Relaxed structures from a DFT study of interstitial C near the interface of SiO2 on 4H-SiC(1-100)

They can include metastable forms and reference structures, such as a clean host or a free molecule. Learned potentials proposed many of the starting structures, and made any amorphous part.

A periodic cell (C81H4O69Si112, charge +4), relaxed in r2SCAN:
266
Lattice="12.3112 0 0 0 10.0772 0 -0.1149 0.7693 25.09" pbc="T T T"
Si 7.475 5.216 0.12
Si 4.481 5.326 0.148
C 4.61 7.222 0.143
C 7.768 7.083 0.178
C 1.508 7.173 0.208
H 3.047 10.035 0.161
Si 1.506 5.3 0.28
Si 10.795 5.051 0.357
C 10.714 6.962 0.377
Si 9.927 2.645 0.646
Si 6.151 7.806 1.045
Si 3.059 2.8 1.106
Si 5.969 2.764 1.104
C 6.008 4.625 1.052
Si 3.063 7.773 1.113
C 6.187 9.695 1.141
C 9.215 9.706 1.128
Si 0.176 2.626 1.152
C 8.917 4.392 1.246
C 0.038 4.512 1.173
C 3.03 4.689 1.184
Si -0.005 7.72 1.164
Si 9.204 7.769 1.185
C 3.066 9.633 1.183
C 12.275 9.595 1.17
C 8.477 3.032 1.495
Si 1.536 0.171 2.04
Si 4.6 0.213 2.014
C 10.946 2.05 2.022
C 1.628 2.066 2.045
C 4.541 2.11 2.017
Si 7.682 0.236 2.053
Si 10.779 0.156 2.054
C 7.523 2.219 2.106
C 6.144 7.155 2.845
Si 12.296 5.214 2.949
Si 3.038 5.273 2.943
Si 6.075 5.265 2.883
C 9.201 7.144 2.941
C 12.292 7.105 2.934
C 3.054 7.157 2.91
Si 9.151 5.273 3.007
Si 1.527 2.719 3.82
Si 4.554 2.737 3.81
Si 10.741 2.727 3.797
C 1.51 4.606 3.841
C 4.573 4.625 3.812
C 7.611 4.648 3.83
C 10.718 4.609 3.789
Si 1.519 7.76 3.824
Si 4.593 7.78 3.783
Si 7.647 7.782 3.806
Si 10.76 7.755 3.828
C 1.506 9.647 3.822
C 10.74 9.648 3.827
C 4.597 9.668 3.8
C 7.669 9.678 3.817
Si 7.596 2.784 3.92
Si 3.05 0.203 4.705
Si 6.117 0.213 4.709
Si 9.203 0.212 4.714
Si 12.285 0.202 4.713
C 3.042 2.099 4.713
C 6.083 2.107 4.72
C 9.187 2.114 4.675
C 12.271 2.102 4.687
Si 1.503 5.248 5.617
Si 4.575 5.257 5.592
Si 7.637 5.279 5.616
Si 10.732 5.252 5.596
C 1.51 7.139 5.606
C 10.742 7.141 5.597
C 4.593 7.151 5.571
C 7.659 7.164 5.585
Si 3.035 2.73 6.481
Si 6.107 2.737 6.489
Si 9.204 2.735 6.481
Si 12.271 2.727 6.472
C 3.043 4.618 6.502
C 6.106 4.623 6.481
C 9.194 4.624 6.476
C 12.258 4.615 6.491
Si 3.053 7.766 6.487
Si 6.121 7.78 6.478
Si 9.203 7.778 6.483
Si 12.278 7.764 6.498
C 3.046 9.654 6.484
C 6.128 9.664 6.48
C 9.21 9.665 6.488
C 12.277 9.652 6.49
C 4.576 2.105 7.347
C 1.485 2.1 7.357
C 7.663 2.11 7.351
C 10.742 2.108 7.384
Si 1.502 10.282 7.378
Si 4.583 10.286 7.365
Si 7.669 10.292 7.369
Si 10.748 10.285 7.39
Si 6.108 5.26 8.248
C 6.138 7.148 8.248
Si 3.044 5.251 8.288
Si 9.2 5.26 8.26
Si 12.26 5.251 8.276
C 3.057 7.142 8.275
C 9.204 7.149 8.259
C 12.267 7.138 8.284
Si 1.48 2.72 9.127
Si 4.578 2.736 9.095
Si 7.658 2.738 9.121
C 7.651 4.622 9.11
C 4.596 9.645 9.134
C 7.679 9.666 9.146
Si 10.76 2.731 9.169
C 1.476 4.607 9.156
C 4.598 4.623 9.184
C 10.714 4.617 9.214
Si 1.507 7.765 9.161
Si 4.614 7.762 9.154
Si 7.67 7.779 9.151
Si 10.725 7.766 9.18
C 1.498 9.65 9.159
C 10.754 9.655 9.174
C 3.039 2.071 9.932
C 6.109 2.101 9.967
C 9.194 2.099 10.025
Si 3.053 10.251 10.025
Si 6.129 10.294 10.008
C -0.024 2.11 10.115
Si -0.024 10.28 10.095
Si 9.222 10.283 10.053
Si 7.625 5.277 10.846
Si 1.475 5.259 10.925
C 1.509 7.144 10.938
C 4.66 7.15 10.942
C 7.673 7.163 10.936
Si 4.621 5.26 10.996
Si 10.738 5.267 11.008
C 10.699 7.151 10.989
Si 3.025 2.735 11.627
Si 6.034 2.721 11.701
Si 9.266 2.685 11.767
C 3.019 4.615 11.762
C 9.068 4.568 11.831
Si 3.097 7.723 11.795
Si -0.037 7.767 11.828
C 3.074 9.597 11.804
C 6.143 9.719 11.783
C 9.228 9.705 11.844
Si -0.015 2.768 11.922
C 6.196 4.583 11.879
C 12.25 4.651 11.943
Si 6.172 7.827 11.853
Si 9.172 7.824 11.886
C -0.023 9.631 11.888
C 4.508 2.12 12.607
C 1.614 2.051 12.689
C 7.566 2.139 12.685
C 10.724 2.076 12.743
Si 1.558 10.214 12.728
Si 4.585 10.304 12.683
Si 7.679 10.315 12.713
Si 10.774 10.275 12.828
O 8.712 4.911 13.173
O 3.271 6.953 13.242
O 12.213 7.106 13.32
Si 7.114 4.517 13.544
Si 2.974 5.367 13.483
O 6.388 7.49 13.467
O 8.965 7.535 13.505
Si 0.055 5.514 13.652
H 10.657 2.488 13.761
O 7.413 2.866 13.853
O 2.11 2.525 13.964
H 4.628 9.847 14.085
Si 3.755 2.803 14.165
O 1.544 5.254 14.205
O 1.724 9.69 14.236
O 7.631 9.703 14.211
O 3.998 4.427 14.33
Si 7.66 8.068 14.371
O 10.819 9.807 14.379
O 11.343 5.067 14.801
O 6.635 5.101 14.91
O 4.223 2.086 15.496
Si 1.756 8.973 15.697
O 2.791 7.718 15.758
O 7.645 7.776 15.948
Si 11.184 9.381 15.923
O 0.228 8.488 15.96
O 11.002 3.072 16.449
Si 11.313 4.661 16.381
Si 6.097 5.157 16.452
O 5.075 6.407 16.467
O 9.942 8.637 16.595
O 11.508 0.592 16.811
O 2.268 10.086 16.763
Si 3.984 7.519 16.858
Si 4.188 2.828 16.953
O 5.479 3.772 16.996
O 2.94 3.847 17.067
O 0.439 4.919 17.112
O 10.107 5.439 17.096
O 4.613 9.021 17.112
O 7.419 5.258 17.311
Si 8.504 8.325 17.265
Si 11.686 2.018 17.475
O 0.925 2.412 17.705
Si 3.57 10.135 17.748
Si 1.519 3.917 17.82
O 4.152 1.559 17.953
O 7.771 9.621 17.955
Si 8.804 5.521 18.051
O 3.263 7.08 18.243
O 8.678 7.13 18.378
O 11.02 2.129 18.936
O 8.907 4.359 19.193
O 3.164 9.573 19.213
O 1.792 4.33 19.356
Si 8.019 10.192 19.486
Si 3.328 7.997 19.579
O 9.589 9.768 19.62
O 7.891 1.768 19.772
O 4.803 7.775 20.198
Si 8.566 3.211 20.319
O 11.697 8.125 20.32
Si 11.282 2.134 20.534
O 2.089 7.563 20.494
O 7.027 9.305 20.474
Si 10.689 9.347 20.716
Si 1.195 4.316 20.851
O 0.201 3.053 21.026
O 11.543 10.689 21.049
O 9.901 2.747 21.124
O 0.374 5.706 21.081
Si 0.604 7.31 21.051
Si 6.126 8.065 21.059
O 6.948 6.663 21.222
O 7.764 4.125 21.451
O 2.442 4.127 21.921
O 9.717 8.921 21.947
Si 7.776 5.602 22.118
O 9.227 6.346 22.39
O 0.598 7.892 22.562
O 5.577 8.342 22.564
Si 9.395 7.828 23.038
O 2.975 8.907 23.063
Si 2.745 4.499 23.45
Si 1.446 8.765 23.589
Si 4.502 8.938 23.576
O 4.074 5.445 23.744
O 7.258 5.453 23.692
O 0.881 10.306 23.673
O 4.959 10.519 23.73
O 7.65 0.912 23.822
O 1.445 5.386 23.899
O 8.056 8.278 23.916
O 10.585 10.727 23.87
H 10.592 5.354 24.046
O 10.675 7.943 24.052
O 9.379 2.746 24.365
Si 12.055 0.97 24.531
Si 6.174 1.14 24.523
Si 9.134 1.095 24.451
O 2.889 3.269 24.562
O -0.076 2.618 24.763
O 6.002 2.76 24.756

A periodic cell (C81H4O69Si112), relaxed in r2SCAN:
266
Lattice="12.3112 0 0 0 10.0772 0 -0.1149 0.7693 25.09" pbc="T T T"
Si 4.518 5.339 0.131
Si 7.622 5.253 0.119
C 4.605 7.257 0.13
Si 10.792 5.234 0.249
C 1.497 7.23 0.218
C 7.752 7.16 0.181
H 3.038 10.075 0.173
Si 1.475 5.336 0.297
C 10.759 7.124 0.328
C 6.059 4.647 0.993
C 9.188 4.677 0.961
Si 6.161 7.854 1.029
Si 3.003 2.83 1.111
Si 6.03 2.77 1.091
Si 3.057 7.806 1.115
Si 12.278 2.697 1.16
C 12.294 4.584 1.153
C 3.032 4.723 1.16
Si 9.225 7.829 1.174
Si 12.292 7.812 1.165
C 3.045 9.673 1.197
C 6.175 9.749 1.159
C 9.191 9.735 1.185
C 12.239 9.687 1.192
Si 9.183 2.859 1.296
Si 1.498 0.237 2.039
Si 4.588 0.255 2.019
C 1.518 2.128 2.028
C 4.527 2.149 1.993
C 7.553 2.221 2.033
Si 7.677 0.243 2.1
Si 10.729 0.232 2.102
C 10.735 2.12 2.087
Si 6.065 5.317 2.787
Si 9.207 5.253 2.795
C 6.129 7.201 2.819
Si 12.282 5.219 2.932
Si 3.039 5.273 2.93
C -0.008 7.117 2.918
C 3.055 7.162 2.902
C 9.246 7.173 2.908
C 8.201 3.46 3.05
C 7.61 4.769 3.6
Si 1.515 2.728 3.816
Si 4.587 2.736 3.782
Si 10.713 2.721 3.84
C 1.513 4.614 3.829
C 4.593 4.626 3.775
C 10.722 4.617 3.797
Si 7.685 7.733 3.777
Si 10.773 7.733 3.813
Si 1.518 7.764 3.812
Si 4.594 7.778 3.767
C 10.779 9.604 3.847
C 1.51 9.656 3.818
C 4.585 9.659 3.799
C 7.687 9.655 3.874
Si 7.754 2.168 4.059
Si -0.016 0.201 4.725
Si 3.048 0.204 4.7
C 6.088 2.019 4.742
C -0.022 2.098 4.711
C 3.061 2.1 4.694
Si 6.089 10.204 4.747
Si 9.291 10.132 4.807
C 9.345 1.883 4.874
Si 7.657 5.185 5.501
Si 1.506 5.227 5.606
Si 4.592 5.225 5.56
Si 10.74 5.217 5.571
C 1.515 7.123 5.598
C 4.601 7.123 5.556
C 7.672 7.087 5.556
C 10.753 7.104 5.598
C 6.127 4.568 6.436
C 9.2 4.551 6.443
Si -0.027 2.699 6.487
Si 3.05 2.704 6.472
Si 6.127 2.685 6.491
C 3.058 4.594 6.484
C 12.269 4.588 6.491
Si -0.029 7.734 6.496
Si 3.061 7.737 6.474
Si 6.141 7.708 6.466
Si 9.212 7.682 6.499
C -0.024 9.623 6.499
C 3.051 9.628 6.477
C 6.133 9.591 6.503
Si 9.241 2.659 6.55
C 9.222 9.548 6.556
C 4.589 2.062 7.341
C 7.67 2.045 7.374
C 1.506 2.072 7.362
C 10.777 2.063 7.439
Si 4.589 10.241 7.367
Si 7.678 10.222 7.389
Si 10.763 10.236 7.419
Si 1.511 10.255 7.379
Si 6.13 5.198 8.22
Si 9.204 5.188 8.25
C 6.15 7.088 8.239
Si 3.058 5.211 8.274
Si 12.263 5.21 8.276
C -0.035 7.104 8.285
C 3.065 7.106 8.264
C 9.212 7.073 8.274
Si 1.493 2.684 9.134
Si 4.594 2.687 9.093
Si 7.666 2.678 9.141
C 1.493 4.574 9.147
C 7.656 4.563 9.095
Si 4.626 7.711 9.14
C 4.599 9.595 9.13
Si 10.766 2.692 9.212
C 4.613 4.576 9.161
C 10.729 4.582 9.207
Si 1.516 7.729 9.152
Si 7.679 7.716 9.155
Si 10.733 7.72 9.188
C 1.506 9.616 9.159
C 7.683 9.603 9.16
C 10.762 9.61 9.192
C 3.056 2.03 9.925
C 6.11 2.047 9.973
C 9.202 2.056 10.037
Si 3.063 10.21 10.017
Si 6.13 10.24 10.007
C -0.003 2.08 10.127
Si 9.221 10.249 10.06
Si -0.017 10.252 10.095
Si 7.649 5.211 10.845
Si 1.487 5.22 10.916
C 1.522 7.111 10.931
C 4.667 7.095 10.93
C 7.683 7.109 10.942
Si 4.651 5.202 10.979
Si 10.719 5.239 11.018
C 10.714 7.13 10.999
Si 3.038 2.683 11.622
Si 6.069 2.657 11.725
C 3.037 4.572 11.745
Si 9.213 2.667 11.808
C 9.123 4.542 11.777
Si -0.026 7.748 11.812
Si 3.112 7.681 11.777
Si 6.176 7.781 11.837
C 3.076 9.551 11.801
C 6.139 9.655 11.774
C 9.223 9.673 11.849
Si -0.009 2.739 11.941
C 6.208 4.53 11.86
C -0.042 4.634 11.927
Si 9.177 7.795 11.884
C -0.017 9.609 11.889
C 4.517 2.071 12.602
C 7.606 2.099 12.643
C 1.616 2.035 12.661
C 10.739 2.072 12.727
Si 1.569 10.207 12.693
Si 4.592 10.257 12.664
Si 7.65 10.31 12.684
Si 10.765 10.275 12.799
O 8.697 4.929 13.148
O 3.283 6.91 13.233
O -0.061 7.093 13.316
Si 7.154 4.435 13.529
Si 2.991 5.318 13.453
O 6.383 7.474 13.466
O 8.973 7.542 13.518
Si 0.083 5.494 13.612
H 10.67 2.458 13.754
O 7.308 2.822 13.895
O 2.127 2.501 13.964
Si 3.77 2.758 14.136
H 4.624 9.801 14.069
O 1.563 5.226 14.195
O 1.714 9.704 14.223
O 7.608 9.702 14.198
O 4.009 4.388 14.326
Si 7.653 8.072 14.344
O 10.824 9.817 14.371
O 11.371 5.082 14.789
O 6.651 5.114 14.872
O 4.209 2.073 15.505
O 2.788 7.743 15.743
Si 1.753 8.999 15.671
O 7.644 7.803 15.938
Si 11.183 9.414 15.904
O 0.23 8.521 15.979
Si 11.319 4.694 16.358
Si 6.105 5.169 16.39
O 11 3.108 16.453
O 5.071 6.419 16.451
O 9.945 8.682 16.605
O 2.274 10.112 16.741
O 11.506 0.627 16.805
Si 3.982 7.534 16.833
Si 4.191 2.848 16.928
O 5.48 3.794 16.971
O 2.947 3.87 17.086
O 0.438 4.945 17.117
O 10.111 5.482 17.068
O 4.614 9.037 17.1
Si 8.494 8.366 17.241
O 7.41 5.286 17.286
Si 11.685 2.05 17.47
O 0.925 2.441 17.706
Si 3.575 10.162 17.721
Si 1.52 3.946 17.824
O 4.16 1.584 17.949
O 7.761 9.663 17.94
Si 8.798 5.559 18.013
O 3.242 7.108 18.216
O 8.671 7.166 18.353
O 11.021 2.177 18.93
O 8.916 4.394 19.15
O 3.152 9.607 19.185
O 1.787 4.367 19.359
Si 8.012 10.247 19.471
Si 3.316 8.029 19.552
O 9.589 9.835 19.578
O 7.886 1.829 19.759
O 4.804 7.811 20.128
Si 8.559 3.284 20.311
O 11.677 8.187 20.337
O 6.997 9.373 20.444
Si 11.27 2.191 20.531
O 2.071 7.615 20.467
Si 10.659 9.412 20.715
Si 1.188 4.373 20.86
O 11.534 0.669 21.031
O 0.189 3.112 21.012
Si 6.101 8.119 21.037
O 9.893 2.812 21.107
O 0.364 5.766 21.057
Si 0.592 7.373 21.065
O 6.941 6.735 21.181
O 7.781 4.233 21.416
O 2.423 4.181 21.925
O 9.636 9.038 21.9
Si 7.786 5.71 22.126
O 9.222 6.491 22.356
O 5.483 8.388 22.503
O 0.613 7.944 22.564
Si 9.354 7.973 23.048
O 2.931 9.032 23.092
Si 2.725 4.551 23.47
Si 1.402 8.845 23.628
Si 4.471 8.984 23.589
O 4.068 5.478 23.717
O 7.237 5.56 23.653
O 0.755 10.355 23.677
O 4.981 10.542 23.729
O 7.655 1.01 23.868
O 10.482 0.95 23.897
O 1.442 5.465 23.886
H 10.856 5.621 23.931
O 7.981 8.342 23.881
O 10.64 8.238 24.006
Si 6.17 1.197 24.54
Si 11.976 1.091 24.563
Si 9.074 1.329 24.622
O 2.848 3.308 24.553
O 5.906 2.801 24.707
O -0.092 2.708 24.768
O 9.098 2.932 24.871

A periodic cell (C81H4O69Si112, charge +1, net moment 1 μB), relaxed in r2SCAN:
266
Lattice="12.3112 0 0 0 10.0772 0 -0.1149 0.7693 25.09" pbc="T T T"
Si 7.555 5.205 0.208
Si 4.559 5.29 0.171
C 7.725 7.096 0.196
C 1.475 7.187 0.239
C 4.583 7.208 0.153
H 3.022 10.043 0.167
Si 1.632 5.315 0.294
C 10.018 5.396 0.493
C 10.581 6.837 0.515
C 0.115 4.532 0.967
Si 6.129 7.814 1.04
Si 0.01 2.639 1.108
Si 6.084 2.715 1.139
Si 3.035 2.789 1.112
C 6.052 4.597 1.071
Si 3.044 7.785 1.137
Si 9.179 2.746 1.228
C 9.037 4.628 1.225
C 3.101 4.683 1.184
Si 12.246 7.702 1.21
Si 9.121 7.82 1.209
C 3.029 9.647 1.192
C 12.19 9.596 1.178
C 6.147 9.691 1.157
C 9.164 9.694 1.183
Si 1.477 0.183 2.036
Si 4.574 0.225 2.028
C 1.523 2.084 2.009
C 4.545 2.117 2.005
C 10.754 2.121 2.041
Si 7.638 0.231 2.1
Si 10.707 0.208 2.093
C 7.628 2.129 2.063
C 6.138 7.144 2.84
Si 6.09 5.243 2.892
Si 12.249 5.214 2.855
Si 3.044 5.265 2.945
C 3.041 7.153 2.915
Si 9.123 5.255 2.988
C 9.188 7.148 2.952
C 12.275 7.105 2.953
Si 1.496 2.716 3.8
Si 4.555 2.729 3.803
Si 7.634 2.733 3.841
Si 10.732 2.726 3.821
C 1.477 4.606 3.78
C 4.569 4.619 3.813
C 7.604 4.619 3.841
C 10.713 4.613 3.776
Si 1.504 7.756 3.831
Si 4.589 7.773 3.786
Si 7.639 7.771 3.823
Si 10.732 7.757 3.843
C 1.48 9.644 3.814
C 10.721 9.647 3.846
C 4.577 9.659 3.803
C 7.647 9.656 3.848
Si 3.028 0.2 4.7
Si 6.102 0.209 4.717
Si 9.187 0.206 4.738
Si 12.264 0.203 4.723
C 3.023 2.097 4.69
C 6.095 2.101 4.692
C 9.19 2.103 4.706
C 12.267 2.1 4.698
Si 1.479 5.237 5.59
Si 4.569 5.244 5.592
Si 7.63 5.247 5.613
Si 10.729 5.244 5.583
C 1.496 7.131 5.603
C 4.583 7.141 5.569
C 7.648 7.14 5.592
C 10.729 7.135 5.604
Si 3.021 2.72 6.47
Si 6.104 2.722 6.468
Si 9.195 2.724 6.492
Si 12.259 2.721 6.481
C 3.025 4.61 6.479
C 6.095 4.609 6.479
C 9.193 4.614 6.473
C 12.252 4.61 6.482
Si 3.042 7.755 6.485
Si 6.114 7.764 6.482
Si 9.19 7.762 6.496
Si 12.265 7.757 6.504
C 3.027 9.645 6.476
C 9.196 9.65 6.502
C 12.263 9.646 6.494
C 6.112 9.651 6.483
C 4.566 2.093 7.326
C 1.477 2.094 7.355
C 7.649 2.097 7.351
C 10.734 2.103 7.392
Si 1.488 10.276 7.379
Si 4.568 10.275 7.36
Si 7.654 10.28 7.377
Si 10.735 10.282 7.401
Si 6.101 5.239 8.247
C 6.127 7.131 8.247
Si 3.031 5.235 8.28
Si 9.195 5.243 8.264
Si 12.246 5.239 8.279
C 3.045 7.13 8.268
C 9.194 7.136 8.268
C 12.257 7.132 8.284
Si 1.469 2.71 9.132
Si 4.574 2.717 9.085
Si 7.648 2.721 9.126
C 1.47 4.6 9.148
C 7.641 4.609 9.096
Si 4.604 7.745 9.149
C 4.578 9.629 9.124
C 7.664 9.647 9.147
Si 10.736 2.726 9.19
C 4.585 4.606 9.168
C 10.714 4.618 9.207
Si 1.497 7.755 9.158
Si 7.659 7.762 9.159
Si 10.715 7.761 9.189
C 1.484 9.642 9.156
C 10.741 9.65 9.178
C 3.033 2.059 9.916
C 6.093 2.082 9.959
C 9.181 2.091 10.023
Si 3.042 10.238 10.015
Si 6.112 10.275 10.001
C -0.032 2.109 10.113
Si -0.039 10.282 10.093
Si 9.201 10.285 10.054
Si 7.634 5.246 10.848
Si 1.467 5.245 10.923
C 1.502 7.136 10.934
C 4.649 7.123 10.934
C 7.666 7.144 10.942
Si 4.63 5.23 10.988
Si 10.706 5.268 11.021
C 10.697 7.161 10.996
Si 3.019 2.708 11.617
Si 6.052 2.686 11.716
C 3.016 4.596 11.749
Si 9.196 2.693 11.799
C 9.109 4.569 11.774
Si 3.094 7.706 11.781
Si -0.045 7.772 11.818
Si 6.16 7.81 11.842
C 3.058 9.578 11.797
C 6.124 9.684 11.767
C 9.207 9.702 11.845
Si -0.03 2.762 11.937
C 6.193 4.559 11.858
C 12.251 4.657 11.932
Si 9.161 7.826 11.884
C -0.033 9.635 11.891
C 4.501 2.098 12.589
C 7.589 2.124 12.633
C 1.597 2.056 12.658
C 10.719 2.094 12.725
Si 1.556 10.228 12.7
Si 4.577 10.285 12.657
Si 7.634 10.336 12.683
Si 10.747 10.297 12.804
O 8.689 4.954 13.145
O 3.264 6.934 13.235
O 12.22 7.11 13.319
Si 7.146 4.457 13.523
Si 2.975 5.341 13.459
O 6.372 7.503 13.472
O 8.962 7.57 13.517
Si 0.065 5.512 13.623
H 10.647 2.489 13.749
O 7.295 2.844 13.886
O 2.112 2.53 13.957
Si 3.758 2.78 14.127
H 4.612 9.827 14.061
O 1.547 5.252 14.203
O 1.723 9.719 14.231
O 7.596 9.727 14.199
O 3.996 4.408 14.328
Si 7.645 8.097 14.35
O 10.812 9.823 14.376
O 11.366 5.084 14.811
O 6.656 5.132 14.871
O 4.209 2.069 15.481
Si 1.765 8.991 15.671
O 2.801 7.734 15.75
O 7.652 7.822 15.949
Si 11.192 9.393 15.897
O 0.241 8.504 15.961
Si 11.333 4.67 16.374
Si 6.118 5.155 16.389
O 11.023 3.081 16.468
O 5.094 6.41 16.458
O 9.973 8.646 16.623
O 11.522 0.596 16.812
Si 4.006 7.526 16.827
O 2.282 10.083 16.769
Si 4.205 2.829 16.909
O 5.491 3.778 16.96
O 2.956 3.847 17.061
O 0.454 4.922 17.131
O 10.13 5.429 17.12
O 4.64 9.027 17.091
O 7.428 5.249 17.287
Si 8.523 8.328 17.259
Si 11.704 2.016 17.477
O 0.939 2.416 17.732
Si 3.6 10.145 17.724
Si 1.543 3.919 17.815
O 4.176 1.571 17.935
Si 8.801 5.512 18.037
O 7.834 9.619 18.02
O 3.294 7.096 18.228
O 8.681 7.122 18.369
O 11.036 2.105 18.946
O 8.889 4.353 19.197
O 3.227 9.584 19.205
O 1.846 4.337 19.349
Si 3.394 8.007 19.561
Si 8.056 10.169 19.557
O 7.93 1.749 19.822
O 9.604 9.722 19.774
O 4.869 7.763 20.169
Si 8.583 3.214 20.341
O 11.802 8.164 20.295
Si 11.314 2.153 20.539
O 2.178 7.575 20.512
O 7.056 9.292 20.543
Si 1.256 4.328 20.845
Si 10.783 9.343 20.794
O 0.236 3.084 21.009
Si 0.686 7.331 21.046
O 9.943 2.787 21.127
O 0.438 5.726 21.064
Si 6.145 8.045 21.105
O 11.594 10.72 21.078
O 6.97 6.648 21.278
O 7.769 4.107 21.476
O 2.493 4.134 21.917
O 9.979 8.845 22.112
Si 7.79 5.574 22.176
O 9.281 6.288 22.342
O 0.628 7.889 22.559
O 5.532 8.316 22.578
Si 9.489 7.71 23.093
O 2.941 8.963 23.102
H 11.365 4.911 23.323
Si 2.829 4.517 23.449
Si 1.416 8.782 23.634
Si 4.477 8.934 23.612
O 4.189 5.397 23.749
O 7.324 5.469 23.741
O 0.742 10.275 23.671
O 4.956 10.505 23.726
O 1.603 5.532 23.841
O 10.459 0.817 23.904
O 7.628 0.926 23.863
O 8.189 8.244 23.939
O 10.887 7.506 24.102
O 2.853 3.287 24.549
Si 11.242 5.698 24.546
Si 11.959 0.998 24.555
Si 6.146 1.147 24.551
Si 9.047 1.239 24.602
O -0.102 2.616 24.732
O 5.943 2.757 24.742
O 9.099 2.873 24.806
